| Compound | Space group | Case | experiment | Functional | Remark | Result |
|---|---|---|---|---|---|---|
| B2 CoFe | Pm-3m | Ag substituting for Fe, 1 in 16 | - | PET-OMat-S (machine-learned potential) | - | ΔE_sub 1.2 eV |
| CaNi3PdGa6 | Amm2 | - | - | hybrid DFT (HSE06) | - | calculated energy band gap 0.0 eV |
| orthorhombic AlIn2As3 (aluminum indium arsenide) | Cmc2_1 | - | - | DFT-PBEsol | - | hole conductivity effective mass (directional harmonic mean) 0.088 m_e; G_VRH 29.82 GPa; Young's modulus E in the Hill approximation 76.93 GPa; ΔE_mix vs. P63mc InAs and P63mc AlAs 0.005 meV atom⁻¹; ν (Hill average) 0.290; empirical-model Hv 4.502 GPa |
| A15 PtNb3 | Pm-3n | Mo(Pt) defect, 1 out of 8 | - | DFT (r2SCAN) | - | density of electronic states g(E) within roughly 0.4 eV on either side of the Fermi level 0.935 states/eV per atom |
| tetragonal YRu4P2 (yttrium ruthenium phosphide) | P4_2/mnm | - | - | HSE12s | - | density of electronic states g(E) within roughly 0.4 eV on either side of the Fermi level 0.563 states/eV per atom |
| rhombohedral Ta3Ru4Al intermetallic | R-3m | Nb(Ta) defect (8-fold site), 1 out of 12 | - | hybrid DFT (HSE06) | - | ΔE_sub 0.2 eV |
| orthorhombic Mo5RuPtAl intermetallic | Pmm2 | Ag(Pt) defect, 1 out of 4 | - | r2SCAN+rVV10 | - | density of electronic states g(E) within roughly 0.4 eV on either side of the Fermi level 0.576 states/eV per atom |
| orthorhombic Mo3NbS4Se4 | Pmm2 | neutral Se(Mo) defect (site 1 of 3), calculated in a cell of 24 atoms | - | rev-vdW-DF2 | - | density of electronic states g(E) within roughly 0.4 eV on either side of the Fermi level 0.469 states/eV per atom |
| monoclinic BaSr5O6 (barium strontium oxide) | C2/m | (010)-oriented surface, t_film = 16.5 Å | - | SG4 | - | electron affinity χ 1.2 eV |
| Cu3Sn | P63/mmc | Au substituting for Sn, 16.7% Au | - | DFT (r2SCAN) | - | a-axis lattice constant 5.461 Å; unit-cell parameter c 4.293 Å; avg. dopant–NN distance (12 neighbors) 2.699 Å; relative variation of the volume per atom -1.379 % |
| orthorhombic Pd4Ge (palladium germanide) | Cmmm | (100)-oriented surface, t_film = 8.0 Å | - | rev-vdW-DF2 | - | workfunction 4.9 eV |
| orthorhombic TiMo3Te8 (titanium molybdenum telluride) | Pmm2 | neutral v(Mo) defect (site 2 of 3), relative to the pure elements, supercell of 24 atoms | - | DFT (r2SCAN) | doubtful: it includes the strain energy of another functional's geometry | ΔE_f 3.3 eV |
| tetragonal FeCo2Pt5Ni2 intermetallic | P4/mmm | - | - | EAM (force field) | - | lowest zone-centre optic mode frequency (negative when imaginary) 41.49 cm-1 |
| CrB-type YGe | Cmcm | (110) surface, 11.8 Å film | bulk YGe (Cmcm): band gap 0 eV (metallic, no gap) | HSE12s+SOC | - | calculated energy band gap 0.0 eV |
| trigonal Ga9TeSe5S3 | P3 | dopants far apart | - | rVV10 | doubtful: the reference from which the result counts may be unsound | defect–defect interaction energy (negative if attractive) -0.017 eV |
| cubic TiTaWAl intermetallic | F-43m | Nb(Ti) defect, 1 out of 8 | - | DFT-PBEsol | - | ΔE_sub 0.7 eV |